{"formula": "the reaction N2H4* → 2 NH2* on Mo(321) precovered with 2.7 CH2CHCH2 per nm²", "case": "1.11 nm² cell", "xc": "harmonic transition-state theory on RPBE//rev-vdW-DF2", "remark": "any barrier to entering the layer is left out", "log10 of the reactive sticking coefficient at 300 °C, neglecting site blocking by the layer": -2.4}
{"formula": "the reaction (CH3)2NNH2* → N(CH3)2* + NH2* on Ru(0001) precovered with 2.0 CH2CHCHCH2 per nm²", "case": "1.02 nm² cell", "xc": "harmonic transition-state theory on optB88-vdW//rev-vdW-DF2", "remark": "the same calculation in rev-vdW-DF2 missed its lab check on clean surfaces' barriers; any barrier to entering the layer is left out; may be too fast, as any rise to the separated fragments isn't counted", "log10 of the reactive sticking coefficient at 300 °C, neglecting site blocking by the layer": 0.0}
{"formula": "the reaction CH3CH2OH* → CH3CH2O* + H* on Rh(111) precovered with 1.3 hfac per nm²", "case": "1.57 nm² cell, hfac: hexafluoroacetylacetonate", "xc": "harmonic transition-state theory on rev-vdW-DF2", "remark": "this method missed its lab check on clean surfaces' barriers; any barrier to entering the layer is left out", "log10 of the reactive sticking coefficient at 300 °C, neglecting site blocking by the layer": -1.9}
{"formula": "the reaction Si2H6* → SiH3SiH2* + H* on Ir(211) precovered with 12.8 F per nm²", "case": "1.09 nm² cell", "xc": "harmonic transition-state theory on RPBE//rev-vdW-DF2", "remark": "the layer rearranges into a higher form than its reference, and a lower one may exist; the barrier may be too low, as DFT didn't follow the whole path; an earlier saddle may be higher", "log10 of the reactive sticking coefficient at 300 °C, neglecting site blocking by the layer": -11.6}